{"formula": "NaSnAs", "sg": "P3m1", "xc": "PBEsol", "lowest Γ-point phonon frequency excluding acoustic modes (imaginary reported as negative) [cm⁻¹]": 95.86}
{"formula": "rhombohedral LaSe₆Sr₂Ta", "sg": "R-3", "xc": "PBEsol", "hole conductivity effective mass (directional harmonic mean) [m_0]": 0.330, "VRH shear modulus G [GPa]": 19.74, "Young's modulus E in the Hill approximation [GPa]": 52.56, "second-order elastic constant C11 [GPa]": 90.54, "second-order elastic constant C12 [GPa]": 46.41}
{"formula": "hexagonal Ru₅W", "sg": "P-62m", "xc": "optB88-vdW", "computed E_gap [eV]": 0.0}
{"formula": "triclinic As₃GePSiZn₂", "sg": "P1", "xc": "r2SCAN", "lowest Γ-point phonon frequency excluding acoustic modes (imaginary reported as negative) [cm⁻¹]": 82.93}
{"formula": "monoclinic Cl₂GaI", "sg": "C2/m", "case": "P = 6 GPa", "xc": "HSE06+D3", "mean atomic volume [A^3/atom]": 26}
{"formula": "tetragonal Al₄As₃GaP₂", "sg": "I-4m2", "case": "-0.75% [110] uniaxial strain", "xc": "GFN1-xTB (tight binding)", "ΔE vs. the undeformed cell [meV atom⁻¹]": 0.210, "applied uniaxial stress (σ > 0 for tension) [GPa]": -0.416}
{"formula": "orthorhombic AgGa₂LaZn", "sg": "F222", "xc": "r2SCAN", "mean atomic volume [A^3/atom]": 20}
{"formula": "cubic Mo₃W₅", "sg": "Im-3m", "xc": "HSE06", "remark": "doubtful", "N(E) within ~0.2 eV of EF [states/eV per atom]": 0.369}